Simulation summary

Compound; Symmetry; Method; Result
Cu₂GaS₂Se; Cc; r2SCAN; "stiffness coefficient c44 19.5 GPa; stiffness coefficient c55 26.8 GPa; stiffness coefficient c66 33.8 GPa; stiffness coefficient c15 11.7 GPa; stiffness coefficient c25 -11.5 GPa; stiffness coefficient c35 0.4 GPa"
Ti4MnFe3; P4/mmm; r2SCAN; "stiffness coefficient c11 363 GPa; stiffness coefficient c12 93.4 GPa; stiffness coefficient c13 67.6 GPa; stiffness coefficient c33 327 GPa; stiffness coefficient c44 81.0 GPa; stiffness coefficient c66 86.2 GPa"
AgMg₂Pd₃; P4/mmm; r2SCAN; "stiffness coefficient c11 153 GPa; stiffness coefficient c12 81.0 GPa; stiffness coefficient c13 111 GPa; stiffness coefficient c33 123 GPa; stiffness coefficient c44 71.7 GPa; stiffness coefficient c66 59.4 GPa"
AuInLa; Imm2; r2SCAN; "stiffness coefficient c44 30.5 GPa; stiffness coefficient c55 36.5 GPa; stiffness coefficient c66 25.7 GPa"
NbRuSi; Pnma; r2SCAN; "stiffness coefficient c44 122 GPa; stiffness coefficient c55 121 GPa; stiffness coefficient c66 117 GPa"
MnSe₃Ti; P2₁/m; r2SCAN+rVV10; "stiffness coefficient c11 93.3 GPa; stiffness coefficient c12 26.8 GPa; stiffness coefficient c13 16.2 GPa; stiffness coefficient c22 111 GPa; stiffness coefficient c23 17.5 GPa; stiffness coefficient c33 46.7 GPa"
FeO₆Sc₂Ti; P1; r2SCAN+U; "stiffness coefficient c45 -7.5 GPa; stiffness coefficient c46 -3.3 GPa; stiffness coefficient c56 11.5 GPa"
Li₂HPO₃·H₂O; P2₁/c; r2SCAN+rVV10; "stiffness coefficient c11 80.8 GPa; stiffness coefficient c12 36.7 GPa; stiffness coefficient c13 19.9 GPa; stiffness coefficient c22 97.9 GPa; stiffness coefficient c23 15.5 GPa; stiffness coefficient c33 38.6 GPa"